Calculated properties

Cs2Ac2NpSe6 (space group C2/m)
functional: r²SCAN+rVV10
Np 5f PDOS per atom integrated over occupied states: 3.9
centroid of the occupied Np 5f PDOS (E_VBM = 0): -0.60 eV
Se 4p PDOS per atom integrated over occupied states: 4.7
centroid of the occupied Se 4p PDOS (E_VBM = 0): -1.34 eV

ScTiIrGa (space group P4mm)
functional: r2SCAN
Sc 3d PDOS per atom integrated over occupied states: 1.9
mean energy of the filled scandium 3d states measured from the Fermi level: -2.54 eV
Ti 3d PDOS per atom integrated over occupied states: 2.9
mean energy of the filled titanium 3d states measured from the Fermi level: -2.72 eV
Ir 5d PDOS per atom integrated over occupied states: 8.0
mean energy of the filled iridium 5d states measured from the Fermi level: -3.59 eV

Sc8GeAs3Te4 (space group R-3m)
functional: r2SCAN
Te 5p PDOS per atom integrated over occupied states: 4.7
mean energy of the filled tellurium 5p states measured from the Fermi level: -3.99 eV

BaPdAs (space group P63/mmc)
functional: r²SCAN+rVV10
As 4p PDOS per atom integrated over occupied states: 4.3
mean energy of the filled arsenic 4p states measured from the Fermi level: -2.24 eV

La2Cu2Zn3 (space group C2/m)
functional: r2SCAN
La 5d PDOS per atom integrated over occupied states: 2.7
mean energy of the filled lanthanum 5d states measured from the Fermi level: -1.84 eV
La 4f PDOS per atom integrated over occupied states: 0.2
mean energy of the filled lanthanum 4f states measured from the Fermi level: -1.48 eV
Cu 3d PDOS per atom integrated over occupied states: 9.7
mean energy of the filled copper 3d states measured from the Fermi level: -3.29 eV

NH4N2SO2F5 (space group P21/m)
functional: r²SCAN+rVV10
N 2p PDOS per atom integrated over occupied states: 3.2
centroid of the occupied N 2p PDOS (E_VBM = 0): -5.54 eV
H 1s PDOS per atom integrated over occupied states: 0.4
centroid of the occupied H 1s PDOS (E_VBM = 0): -7.11 eV
S 3p PDOS per atom integrated over occupied states: 1.3
centroid of the occupied S 3p PDOS (E_VBM = 0): -9.57 eV

InSn5 (space group P-1)
functional: r2SCAN
In 5s PDOS per atom integrated over occupied states: 1.3
mean energy of the filled indium 5s states measured from the Fermi level: -4.99 eV
In 5p PDOS per atom integrated over occupied states: 1.8
mean energy of the filled indium 5p states measured from the Fermi level: -3.72 eV
Sn 5s PDOS per atom integrated over occupied states: 1.5
mean energy of the filled tin 5s states measured from the Fermi level: -6.84 eV

MnCu14Al (space group Amm2)
functional: r2SCAN
Mn 3d PDOS per atom integrated over occupied states: 5.6
mean energy of the filled manganese 3d states measured from the Fermi level: -3.22 eV
Cu 3d PDOS per atom integrated over occupied states: 9.8
mean energy of the filled copper 3d states measured from the Fermi level: -3.11 eV
Al 3p PDOS per atom integrated over occupied states: 2.9
mean energy of the filled aluminum 3p states measured from the Fermi level: -4.05 eV